Simulation summary

We ran MEAM (force field) on a (0 0 1) slab of tetragonal NiCu$_{8}$ (space group No. 139) (film thickness 7.1 Å) and found that its surface energy is 1.41 J/m².
When a (1 0 0) slab of tetragonal SrAg$_{2}$SbAs (space group No. 129) (film thickness 9.2 Å) is calculated with PET-MAD-S 1.6 (machine-learned potential), the surface energy is 0.62 J/m².
We ran DFT (r2SCAN) on the (010) surface of Sr2CdSb2 (space group Cmc21) (8.8 Å film) and found that its surface energy is 0.60 J/m².
When a (0 0 1) slab of monoclinic LaBiO$_{4}$ (space group No. 15) (film thickness 6.2 Å) is calculated with MACE-MPA-0 (machine-learned potential), the surface energy is 0.83 J/m².
We ran hybrid DFT (HSE06) on a (1 1 0) slab of MnP-type iridium monosilicide (space group No. 62) (film thickness 8.4 Å) (remark: doubtful: it includes the strain energy of another functional's geometry) and found that its surface energy is 2.31 J/m².
When a (0 1 0) slab of monoclinic Mg$_{3}$SeTe$_{2}$ (space group No. 9) (film thickness 6.7 Å) is calculated with DFT (r2SCAN), the surface energy is 0.46 J/m².
When a (11$\bar{2}$0) slab of trigonal CsCdBiBr$_{6}$ (space group No. 149) (film thickness 3.6 Å) is calculated with hybrid DFT (HSE06), the surface energy is 0.11 J/m².
When a (1 0 0) slab of CrB-type niobium monoboride (film thickness 8.2 Å) is calculated with PET-OMat-S (machine-learned potential), the surface energy is 3.44 J/m².